a vacuum-separated HfO$_2$ (011) slab containing 8 cation planes and constructed from the nonpolar orthorhombic structure (space group Pbcn) (indexed on a 4.9 × 5.7 × 5.2 Å cell, bare) was studied in PBEsol on r2SCAN+rVV10 geometries (remark: not checked against measurements), where its surface energy γ (mean of both faces) equals 1.7 J/m2, its E − E(bulk monoclinic P21/c) equals 634.9 meV per cation, its parent-crystal ΔE vs. bulk monoclinic (P21/c) equals 133.1 meV per cation and its vacuum-level difference ΔE$_{vac}$ between the two sides (absolute value) equals 0.00 eV.

Within r2SCAN+rVV10, a freestanding (100)-oriented tetragonal ZrO$_2$ (P42/nmc) thin film with a thickness of 5 cation layers (indexed on a 3.6 × 3.6 × 5.2 Å cell, bare) (remark: not checked against measurements) is found to have a surface energy γ (mean of both faces) of 1.8 J/m2, an E − E(bulk monoclinic P21/c) of 924.5 meV per cation, a parent-crystal ΔE vs. bulk monoclinic (P21/c) of 60.9 meV per cation and a vacuum-level difference ΔE$_{vac}$ between the two sides (absolute value) of 0.00 eV.

an antipolar o-Hf$_{0.5}$Zr$_{0.5}$O$_2$ (010) film (Pbca, freestanding, 6 cation layers thick) (indexed on a 10.0 × 5.2 × 5.1 Å cell, Hf and Zr in alternate planes, with 5 H2O taken up on each face per 51 Å² cell) was studied in one-shot HSE06 on r2SCAN+rVV10 orbitals and geometries (remark: the same calculation in r2SCAN+rVV10 missed its lab check), where its surface energy γ (mean of both faces, relative to the crystal and free H2O at 0 K) equals -0.1 J/m2 and its average adsorption energy E$_{ads}$ per H$_2$O molecule, referenced to the clean slab (negative if favourable) equals -1.132 eV.

Within r2SCAN on r2SCAN+rVV10 geometries, a freestanding anatase-phase (I41/amd) TiO$_2$ nanosheet with (101) faces and 3 cation layers (bare) (remark: not checked against measurements) is found to have a surface energy γ (mean of both faces) of 0.6 J/m2 and a vacuum-level difference ΔE$_{vac}$ between the two sides (absolute value) of 0.00 eV.